Calculated properties

Formula	Space group	System	Functional	Remark	Result
ruthenium metal	P6_3/mmc	ordered alloy formed by replacing 1 out of every 16 Ru atoms with Ca, P-6m2 Ru15Ca cell, zero net charge, [0001] tensile loading, transverse and shear stresses relaxed	DFT (r2SCAN)	run without spin, though a magnetic state lies lower at the highest stress	σ_true (tension, ε = 15%) 28.0 GPa; σ_true (tension, ε = 17.5%) 28.1 GPa; σ_true (tension, ε = 20%) 27.4 GPa
BAs	F-43m	in tension along [221], other stresses relaxed	DFT (PBEsol)	-	σ_true (tension, ε = 1%) 3.13 GPa; σ_true (tension, ε = 2.5%) 7.53 GPa; σ_true (tension, ε = 5%) 14.0 GPa; σ_true (tension, ε = 7.5%) 19.5 GPa; σ_true (tension, ε = 10%) 24.0 GPa; σ_true (tension, ε = 12.5%) 27.3 GPa
cubic tungsten	Pm-3n	A15 crystal, stretched in the [100] direction, cell otherwise free to relax	DFT (r2SCAN)	past the first instability in r2SCAN	σ_true (tension, ε = 15%) 42.7 GPa; σ_true (tension, ε = 17.5%) 45.0 GPa; σ_true (tension, ε = 20%) 46.6 GPa; σ_true (tension, ε = 22.5%) 47.7 GPa; σ_true (tension, ε = 25%) 48.4 GPa; σ_true (tension, ε = 27.5%) 48.8 GPa